Simulation summary

ZrGeO₄ [Cmmm, orthorhombic] / DFT-PBEsol / length of lattice vector a 6.537 Å / b-axis length 6.678 Å / cell length c 3.060 Å
NiSi2 [Fm-3m] / DFT-PBE / density of states within about 0.4 eV of the Fermi energy 0.292 states/eV per atom
AgTlSe [Pnma], (010) surface, 6.9 Å film / DFT-r2SCAN / computed direct band gap 1.152 eV
Sn₃Ge₅S₄Se₄ [Pm, monoclinic], sheet, 2 layers / r2SCAN+rVV10 / energy of cleavage 0.52 J m⁻²
HfMoN2 [P3m1] / DFT-r2SCAN / density of states within about 0.4 eV of the Fermi energy 0.499 states/eV per atom
Au, (111) film, about 7 Å thick, with Fe for the outermost Au / DFT-PBEsol / workfunction 4.42 eV
NbAs [I4₁md, tetragonal], (110)-oriented surface, 6.1 Å film / DFT-PBE / workfunction 3.81 eV
TiWN2 [Pmm2], neutral Ti-on-W antisite, 32-atom cell, from the pure elements / DFT-r2SCAN / E_f -1.98 eV
Ge₅Si [Imm2, orthorhombic], (100)-oriented surface, 4.0 Å film, hydrogen-capped / DFT-r2SCAN / ionization energy 5.16 eV
MnS₂ [P1̄, triclinic], sheet, 2 layers / DFT-PBE (remark: doubtful) / EA 5.04 eV
HfTiSi₄ [Amm2, orthorhombic], (010)-oriented surface, 5.4 Å film / vdW-DF-C09 / density of states within about 0.2 eV of the Fermi energy 0.813 states/eV per atom
InGaP2 [P3m1], (11-20) surface, 8.1 Å film / revPBE / computed direct band gap 1.751 eV; vs experiment: bulk Ga0.5In0.5P (alloy, F-43m): band gap = 1.9 eV (298 K, direct, random alloy (disordered Ga/In))
wurtzite InN [P63mc], (10-10) surface, 6.1 Å film / HSEsol / EA 4.41 eV; vs experiment: InN (P63mc): electron affinity = 5.8 eV
MgGeN₂ [P3m1, trigonal], (112̄0)-oriented surface, 8.0 Å film / HSE06@PBE / EA 3.83 eV
SnPtS₂Se₂ [Pm, monoclinic], sheet, 3 layers / DFT-PBEsol / computed direct band gap 0.799 eV
KSbS₂ [C2/c, monoclinic], (001)-oriented surface, 8.8 Å film / LAK (remark: doubtful: it includes the strain energy of another functional's geometry) / surface formation energy 0.18 J m⁻²
CaMg₂Sb₂ [P3̄m1, trigonal], (101̄1)-oriented surface, 17.7 Å film / PBE+D3 / ionization energy 4.90 eV
NbWTe₄ [P6̄m2, hexagonal], neutral V(Te) center (next to 3 Nb), 24-atom cell / rev-vdW-DF2 / mean radial displacement of the defect's first coordination shell (positive outward) 0.260 Å / maximum host-atom displacement Δr_max 0.433 Å
NiCoSi₄ [R3̄m, rhombohedral], (112̄0)-oriented surface, 3.8 Å film / DFT-PBE / workfunction 4.64 eV
In2SeS [R3m], sheet, 4 layers / HSE06@PBE / computed energy band gap 1.35 eV
GaAlN₂ [Pmc2₁, orthorhombic], (010)-oriented surface, 5.5 Å film / DFT-PBEsol (remark: doubtful: it includes the strain energy of another functional's geometry) / surface formation energy 1.78 J m⁻²
H-LaBO₃, (010)-oriented surface, 10.3 Å film / HSE06+D3(BJ) / computed direct band gap 5.507 eV
SnSiGe₂ [I4̄2d, tetragonal], (110)-oriented surface, 8.3 Å film, hydrogen-capped / DFT-PBEsol / ionization energy 4.56 eV
In₃Al₃SbP₂As₃ [P31m, trigonal] / DFT-PBEsol / computed width of the largest electronic gap close to EF 0.728 eV / computed gap between the highest occupied and lowest unoccupied levels 0.728 eV
InGa₂P₃ [Imm2, orthorhombic], (010)-oriented surface, 11.8 Å film / DFT-r2SCAN / ionization energy 5.55 eV
YSc₂AlN₄ [I4̄m2, tetragonal] / DFT-r2SCAN (remark: doubtful: it includes the strain energy of another functional's geometry) / formation energy from the elements -1.74 eV per atom
Rb₂SnF₆ [P3̄m1, trigonal], (112̄0)-oriented surface, 9.3 Å film / PW91 / computed direct band gap 4.372 eV
ZrPtSi [F4̄3m, cubic], (110)-oriented surface, 10.7 Å film / HSE06@PBE (remark: doubtful: the step to a band edge, which was taken from another method's bands, may not hold here) / EA 3.56 eV
HfTiS4, sheet / DFT-PBE / length of lattice vector a 3.546 Å / b-axis length 6.131 Å / thickness between the outermost atoms 2.898 Å
β-Ge3N4 [P63/m], (0001) surface, 7.8 Å film / PET-OMAD-S+D3(BJ) (machine-learned potential) / surface formation energy 2.41 J m⁻²
HfNbC2 [R-3m], Ti substituting for Nb, 1 in 7 / DFT-r2SCAN / length of lattice vector a 3.209 Å / cell length c 15.77 Å / average distance from the dopant site to its 6 nearest neighbors 2.236 Å / ΔV/V (per-atom volumes) -0.520 %
Na₂PdC₂ [P3̄m1, trigonal], P(C) center, 1 in 12 / MACE-MPA-0+D3(BJ) (machine-learned potential) / substitution energy E_sub 0.43 eV